Calculated properties

[HSE06 on r2SCAN geometries] amorphous Ga-Zn oxide (Ga:Zn = 1:1), Ga atom (bonded to 4 O at 1.82 to 1.87 Å), defect-free, quenched sample 3 (remark: such values missed their lab check; a learned potential made the glass; the sign means little, as η is near 1): gallium-71 quadrupolar coupling C_Q = 12.6 MHz
[RPBE on rescaled r2SCAN geometries] tantalum disilicide (TaSi2) [P6_222], freestanding (0001) thin film (t = 1.31 nm), 6-layer slab (remark: this method missed its lab check on elements' work functions): WF = 4.11 eV
[HSE06 on r2SCAN geometries] a-In2O3, O atom (bonded to 4 In; 3.48 Å from the defect) at interstitial H (charge +1; as a hydroxyl; nearest metals In at 2.6 Å, In at 2.6 Å, In at 2.6 Å, In at 2.7 Å and In at 2.8 Å) (remark: such values missed their lab check; a learned potential made the glass): ¹⁷O quadrupole coupling C_Q (eQV_zz/h) = 3.39 MHz
[ωB97M-V/SMD//B3LYP-D4 with no outer waters] formation of [Zn(C4H13N3)(H2O)3]²⁺ from [Zn(H2O)6]²⁺ and C4H13N3 with release of 3 H2O in aqueous solution, ligand, in any protonation state: diethylenetriamine (remark: this method missed its lab check; the method's mean absolute error on like measurements is 9.3 log units): log10 K_assoc at T = 25 °C = 17.6, standard Gibbs free energy change for the reaction at 25 °C = -100.7 kJ mol⁻¹
[ωB97M-V//ωB97X-D3(BJ)] homogeneous gas-phase protolytic reaction between SiHCl(NH2)2 and NH3 producing SiH(NH2)3 and HCl: Eckart transmission coefficient for the highest-energy transition state at 100 °C = 1, Eckart transmission coefficient for the highest-energy transition state at 200 °C = 1, Eckart transmission coefficient for the highest-energy transition state at 300 °C = 1, Eckart transmission coefficient for the highest-energy transition state at 400 °C = 1
[harmonic transition-state theory on rev-vdW-DF2] CHCHCHCHCH* → CHCHCH* + C2H2* on Co/Si-terminated CoSi2(110) (remark: this method missed its lab check on barriers): decadic logarithm of the forward rate coefficient in s⁻¹ at 200 °C = 3.8, decadic logarithm of the forward rate coefficient in s⁻¹ at 300 °C = 5.4, decadic logarithm of the forward rate coefficient in s⁻¹ at 400 °C = 6.5, common logarithm of the rate constant of the back reaction in s⁻¹ per site, at 300 °C and unit coverages = -2.6
[r2SCAN on r2SCAN+rVV10 geometries] hydroxylated monoclinic ZrO2(-111), with 4.5 bridging OH per nm², surface O atom (bonded to 3 Zr, and to Hf of the adsorbate; 1.0 Å below the adsorbate-free surface's top heavy atom) beside the adsorbed product of the step O-Hf(NEtMe)3* + H2O → O-Hf(NEtMe)2(OH)* + HNEtMe (earlier: Hf(NEtMe)4 binds at O-H and loses NEtMe as HNEtMe), coverage 0.75 per nm² (remark: the product may have lower forms): ground-state QTAIM charge of O = -1.36 e, q_Bader(O) with the core hole (hole charge included) = -0.84 e
[r2SCAN+rVV10] OH-terminated α-cristobalite SiO2(101) bearing 4.9 single Si–OH groups per square nanometer, surface O atom (bonded to Si, and to Ni of the adsorbate; level with the adsorbate-free surface's top heavy atom) beside the adsorbed product of the step O-H* + NiCp2 → O-Ni(C5H5)* + CpH, θ = 0.61 nm⁻² (remark: the product may have lower forms): bonded O–Si distance = 1.61 Å, O–Ni bond length to the adsorbate = 1.81 Å
[PBEsol] Co [Fm-3m], in tension along [110], other stresses relaxed: μ_tot (per 1-atom cell, 0% tensile strain) = 1.61 Bohr magnetons, μ_tot (per 1-atom cell, 1% tensile strain) = 1.61 Bohr magnetons, μ_tot (per 1-atom cell, 2.5% tensile strain) = 1.62 Bohr magnetons, μ_tot (per 1-atom cell, 5% tensile strain) = 1.63 Bohr magnetons
[ωB97M-V//r2SCAN+rVV10] GaMe3 adsorbed on bare β-Si3N4(10-10), molecular adsorption, coverage 0.76 nm⁻² (remark: not checked against measurements; partly dissociated, with a bond stretched by over 18%; at best metastable, as a reacted form is lower in r2SCAN+rVV10): energy of adsorption, negative when adsorption is favorable = -1.42 eV
[PBEsol ΔSCF on r2SCAN+rVV10 geometries] uncovered (111) face of copper, C atom (bonded to 3 H and N; one of 8 alike) of intact adsorbed Zr(NMe2)4, θ = 0.67 nm⁻² (remark: not checked against measurements): core-level C 1s binding-energy shift (relative to C bonded to 3 H and N in gaseous Zr(NMe2)4, a mean over 8 such atoms, after adding the adsorbate-free surface's work function) = -0.48 eV
[ωB97M-V//r2SCAN+rVV10] CuCl(110), ligand transfer Cl* + HI → I* + HCl, which hands I to a top Cu atom (originally bonded to 3 Cl), 1.60 nm² surface cell (remark: not checked against measurements; the whole slab distorted, so it may not be the real surface): E_ads before reaction (negative = bound) = -0.36 eV, ΔE (separated reactants → separated products) = -0.49 eV, E(adsorbed products) − E(separated reactants) = 0.07 eV, ΔE (separated reactants → separated products, most stable surface structure found) = -0.56 eV
[PBEsol ΔSCF on HSE06 geometries] Hf0.5Zr0.5O2/SiO2 on Si(001), O atom (bonded to 2 Si at 1.63 Å with an angle of 169°; 4.6 Å from the defect's centre; 0.2 Å into the Si from the Si/SiO2 interface at the channel's lower face) at an O vacancy (charge 0; 2.3 Å into the amorphous SiO2 from the SiO2/Hf0.5Zr0.5O2 interface nearest the channel's lower face) in a stack (remark: atoms' shifts narrowly missed their lab check; one small model of the interface; includes a wider rearrangement of the stack): ΔBE (O 1s, same atom, with defect minus without) = 0.02 eV, ΔE_B^initial(O 1s) vs. the same atom without the defect = 0.04 eV, final-state relaxation contribution to the O 1s BE shift vs. the same atom with no defect = -0.02 eV
[r2SCAN+rVV10 on r2SCAN geometries] Mo interstitial in a-CaMgSi2O6, E_F at midgap (remark: not checked against measurements; a learned potential made the glass; a higher charge may be more stable): energetically favoured charge state = 3 e
[r2SCAN on HSE06 geometries] hafnon (hafnium silicate), N_O–Y_Hf pair, charge 0, spin 1, about Cs symmetry, nucleus: O with 1 Si at 1.63 Å and 2 Hf at 2.13 to 2.29 Å, 2.59 Å from the atom with the most spin, mean of 2 alike: nuclear quadrupole coupling constant of ¹⁷O = -2.26 MHz, Voronoi spin population of the atom = 0.074 electrons
[r2SCAN] Mo interstitial in a-Ta50Si20N30, relaxation started from the biggest holes in the network, averaged over sites (remark: not checked against measurements; a learned potential made the glass; the glass settled further at some sites; an estimate, as the glass settled further at some sites): solution energy with respect to elemental bulk Mo = 0.27 eV
[rev-vdW-DF2] adsorbate-free monoclinic HfO2(001) surface, ordered monolayer of the phosphonic acid C6H6F9O3P (R-PO(OH)2 → RPO3H* + H*, R = 1H,1H,2H,2H-perfluorohexyl, H* on a surface anion) (remark: this kind of calculation missed its lab check; at one density or more, protons moved, so the layer isn't quite the equation's product; at one density or more, includes a rearrangement of the surface): molecular areal density of lowest energy per molecule (candidates 1.9, 2.53 and 3.79) = 1.90 molecules/nm²
[PBEsol ΔSCF on HSE06 geometries] amorphous Al2O3 film on amorphous In3GaZn2O8, Ga atom (bonded to 4 O at 1.81 to 1.91 Å; 3.0 Å from the defect's centre; 2.1 Å into the amorphous In3GaZn2O8 from the interface) at an O vacancy (charge +2; 0.6 Å into the amorphous In3GaZn2O8 from the interface) in a stack (remark: atoms' shifts narrowly missed their lab check; one small model of the interface; includes a wider rearrangement of the stack; atoms move off their sites): ΔBE (Ga 2p, same atom, with defect minus without) = 0.07 eV, ΔE_B^initial(Ga 2p) vs. the same atom without the defect = 0.17 eV, final-state relaxation contribution to the Ga 2p BE shift vs. the same atom with no defect = -0.10 eV
[r2SCAN+rVV10] short-circuited RuO2(100)/Hf0.5Zr0.5O2(001)/RuO2(100) capacitor with a polar Pca2_1 film and O-terminated electrodes, 8 cation planes thick, ordered alloy, rutile RuO2 strained to fit the film, abrupt single-domain model, polarization counted from cubic fluorite, with 1/2 O removed and 1/2 N added for each outermost cation at its top interface, polarized toward the top interface, planes counted from the interface that the polarization points away from (remark: not checked against measurements; an electrode reconstructed; the film became distorted at an interface): mean net Bader charge on the cations of cation layer 7 = 2.66 e, mean net Bader charge on the cations of cation layer 8 = 2.59 e
[r2SCAN on r2SCAN+rVV10 geometries] vacuum-separated ZrO2 (001) slab containing 6 cation layers and constructed from the monoclinic structure (space group P21/c), bare 2×1 supercell of 54 Å² with 1 Y substituting for Zr and 1 interstitial H, dopants in the surface cation layer (remark: the same calculation in r2SCAN+rVV10 missed its lab check): energy of segregation from the film centre (negative if exothermic) = -1.411 eV per Y
[G0W0@ωB97X-D3(BJ)//ωB97X-D3(BJ)] gaseous InOI, name: iodooxoindium (remark: not checked against measurements): IE of occupied level 2, numbered from the top with degenerate levels merged = 10.8 eV, IE of occupied level 3, numbered from the top with degenerate levels merged = 11.1 eV, IE of occupied level 4, numbered from the top with degenerate levels merged = 13.6 eV, IE of occupied level 5, numbered from the top with degenerate levels merged = 21.9 eV, IE of occupied level 6, numbered from the top with degenerate levels merged = 23.8 eV, IE of occupied level 7, numbered from the top with degenerate levels merged = 25.8 eV
[HISS] interstitial carbon close to the interface of SiO2 with the (1-100) face of 4H-SiC, site 0.6 Å deep on the a-SiO2 side of interface 2, coordination 1 C + 1 O for q = +2, 1 C + 2 Si for q = -2 (remark: one site in one model; the same calculation in HSE06 missed its lab check): Hubbard U of the defect level, U_eff, with q = +1 as the middle charge state = 1.41 eV, Hubbard U of the defect level, U_eff, with q = 0 as the middle charge state = 1.36 eV
[LAK with a full core hole on r2SCAN geometries] amorphous 3:2:1 indium-gallium-zinc oxide, O atom (neighbours Ga at 1.92 Å (which has 5 O), In at 2.17 Å (6 O), In at 2.20 Å (5 O), In at 2.32 Å (5 O)), quenched structure 1, no defects, broadening of 1 eV, energy axis shifted so the ZnO peak matches experiment (remark: such values missed their lab check; a learned potential made the glass): photon energy at which the O K-edge absorption cross section first reaches 0.25 Mb = 532.01 eV, centroid energy of the O K-edge absorption spectrum between 528 and 548 eV = 538.42 eV, position of the 1st of 2 absorption peaks at the O K edge = 533.6 eV, O K-edge absorption peak energy (2nd of 2 peaks) = 538.4 eV
[rev-vdW-DF2] uncovered (0001) face of ruthenium, band of the Ru-F stretch of F bonded to Ru and W (2 modes per cell) at the reacting site after the step WF4* → WF3* + F* (earlier: WF6 dissociates at its bond to F, then the fragment gives F to the face), cell area 1.0 nm² (remark: such values missed their lab check in r2SCAN+rVV10; the product may have lower forms): intensity-weighted mean harmonic frequency = 311 1/cm
[LAK on r2SCAN geometries] a-InZnO (In:Zn = 5:1), O atom (bonded to 3 In; to 4 In without the defect; 2.71 Å from the defect) at an O vacancy (charge 0; the missing O was bonded to 2 In and 1 Zn; nearest metals Zn at 1.7 Å, In at 2.1 Å, In at 2.5 Å, Zn at 2.7 Å and In at 3.0 Å) (remark: such values missed their lab check; a learned potential made the glass; it may ionize in a larger cell): ¹⁷O quadrupole coupling C_Q (eQV_zz/h) = 3.56 MHz
[PBEsol on HSE06 geometries] hexagonal lanthanum oxide, Cr_La defect, charge -1, spin 2, about C1 symmetry, nucleus: La with 7 O at 2.34 to 2.80 Å, 4.03 Å from the atom with the most spin (remark: hardly checked against measurements for such a metal; the isotropic part lacks core polarization): ¹³⁹La isotropic hyperfine coupling constant = 2.37 MHz, axial component T of the ¹³⁹La A-tensor (A∥ = a_iso + 2T) = 0.33 MHz
[rev-vdW-DF2] Al(CH3)3I(a) + MoO2I(a) → Al(CH3)2I(a) + MoO2(CH3)I(a) on a Mo(111) surface (remark: this method missed its lab check; a pose with a barely broken bond is lower; the path may rise further; only an estimate, as no saddle converged): activation barrier from reactants adsorbed at infinite separation = 1.10 eV
[r2SCAN] hafnium disilicide (HfSi2) [Cmcm]: bulk DOS at the Fermi level = 0.216 states/(eV atom)
[HSE06] 2H-tungsten disulfide, N_S defect, 2H polytype, at the measured lattice, charge -1, C3v symmetry, local vibrational mode: the 2nd highest of 3, 2-fold degenerate: harm. freq. = 592 1/cm
[r2SCAN] strontium fluoride (SrF2) [Fm-3m], C1 fluorite lattice, fully relaxed shear along [110] on the (001) plane: length of the most stretched F–F bond at 17.5% shear strain = 3.042 Å, length of the most stretched F–F bond at 21% shear strain = 3.115 Å
[r2SCAN+rVV10] clean AlN(10-10), reaction Ga(C2H5)3(g) → Ga(C2H5)2* + C2H5* (dissociative adsorption; Ga(C2H5)2 goes to the N atom and C2H5 to the Al atom) at two top atoms that face each other across a trough (bare Al and bare N), 1.23 nm² cell (remark: not checked against measurements): E_ads before reaction (negative = bound) = -2.64 eV, energy of reaction, from isolated reactants to product = -2.36 eV
[harmonic transition-state theory on optB88-vdW//rev-vdW-DF2] reaction Ir(C2H4)2(Cp)* → Ir(C2H4)2* + (Cp)* on Ir(211) precovered with 1.6 (Cp) per nm², surface cell area 1.82 nm² (remark: the same calculation in rev-vdW-DF2 missed its lab check on clean surfaces' barriers; an adsorbate's ring lies on the surface, and has nearly left its metal; the barrier may be too high, as the path starts above the reactants' lowest state; the saddle has no imaginary mode on a rigid slab; may be too fast, as any rise to the separated fragments isn't counted): decadic logarithm of the forward rate coefficient in s⁻¹ at 200 °C = 10.2, decadic logarithm of the forward rate coefficient in s⁻¹ at 300 °C = 10.7, decadic logarithm of the forward rate coefficient in s⁻¹ at 400 °C = 11.1